First-principles data

Within r2SCAN+rVV10, In-doped m-HfO2 (P21/c), 6.25 cat% In, with 1.56% compensating O vacancies (in-plane cell vectors of the polar phase's (111) plane scaled by 0% biaxial strain, own orientation of lowest energy, one special quasi-random Hf30In2O63 cell) (remark: the monoclinic phase is strongly distorted) is found to have an effective coordination number (ECN) of In of 5.4, a mean In bond length of 2.141 Å, an effective coordination number (ECN) of Hf of 6.2, a mean Hf bond length of 2.112 Å, an effective coordination number (ECN) of O of 3.2 and a mean O bond length of 2.117 Å.

Within r2SCAN+rVV10, In-doped m-ZrO2 (P21/c), 6.25 cat% In, with 1.56% compensating O vacancies (in-plane cell vectors of the polar phase's (001) plane scaled by 0% biaxial strain, own orientation of lowest energy, one special quasi-random Zr30In2O63 cell) is found to have an effective coordination number (ECN) of In of 6.1, a mean In bond length of 2.174 Å, an effective coordination number (ECN) of Zr of 6.6, a mean Zr bond length of 2.138 Å, an effective coordination number (ECN) of O of 3.4 and a mean O bond length of 2.140 Å.

Within r2SCAN+rVV10, In/Ta co-doped orthorhombic Pbcn Hf0.5Zr0.5O2 with 6.25% In and 6.25% Ta on the cation sites (zero pressure, one Hf14Zr14In2Ta2O64 SQS) is found to have an effective coordination number (ECN) of In of 5.9, a mean In bond length of 2.150 Å, an effective coordination number (ECN) of Hf of 5.8, a mean Hf bond length of 2.079 Å, an effective coordination number (ECN) of Zr of 5.8 and a mean Zr bond length of 2.095 Å.

Within r2SCAN+rVV10, In-doped m-Hf0.5Zr0.5O2 (P21/c), 18.8 cat% In, with 4.69% compensating O vacancies (zero pressure, one Hf13Zr13In6O61 SQS) is found to have an effective coordination number (ECN) of In of 5.8, a mean In bond length of 2.160 Å, an effective coordination number (ECN) of Hf of 6.4, a mean Hf bond length of 2.116 Å, an effective coordination number (ECN) of Zr of 6.6 and a mean Zr bond length of 2.138 Å.